Within HSE06 on r2SCAN geometries, an In atom (neighbours O at 2.06, 2.07, 2.29, 2.40 and 2.49 Å; H at 1.83 Å; nearest metal Ga at 2.99 Å; 1.83 Å from the defect) at interstitial H (charge -1; as H on metal; nearest metals In at 1.8 Å, In at 2.3 Å, In at 2.7 Å, In at 3.0 Å and Ga at 3.2 Å) in amorphous mixed oxide of indium, gallium and zinc in the atomic proportions 3:1:1 (remark: such values missed their lab check, which had only other elements; a learned potential made the glass; usually not the lowest form at this charge) is found to have a ¹¹⁵In quadrupolar coupling constant C_Q of 357 MHz and a quadrupolar asymmetry parameter ηQ of 0.81. The band of the antisymmetric C-H stretch of CH3 bonded to C (2 modes per cell) at the reacting site after the step Ge-H* + Hf(NEtMe)4 → Ge-NEtMe* + HfH(NEtMe)3 on (2×1)-reconstructed Ge(100) surface with each dimer atom capped by a single H (simulation cell of 1.3 nm²) was studied in r2SCAN+rVV10 (remark: the product may have lower forms), where its harmonic wave number of the lowest-energy mode in the band equals 3097 cm^-1 and its maximum harmonic wavenumber among the band's modes equals 3103 cm^-1. Within rev-vdW-DF2, atomic chlorine on the (111) surface of ferromagnetic nickel (Cl at its most stable site, 2.1 atoms/nm²) (remark: this method missed its lab check on pure metals) is found to have an energy of HCl(g) → adsorbed Cl + ½ H₂(g), negative if exothermic of -1.40 eV. Within LAK on r2SCAN geometries, an In atom (bonded to 6 O; 3.64 Å from the defect) at interstitial H (charge -1; as H on metal; nearest metals Ga at 1.7 Å, In at 2.1 Å, In at 2.1 Å, In at 2.9 Å and Ga at 3.2 Å) in amorphous mixed oxide of indium, gallium and zinc in the atomic proportions 3:2:1 (remark: such values missed their lab check, which had only other elements; a learned potential made the glass; usually not the lowest form at this charge) is found to have a ¹¹⁵In quadrupolar coupling constant C_Q of -214 MHz.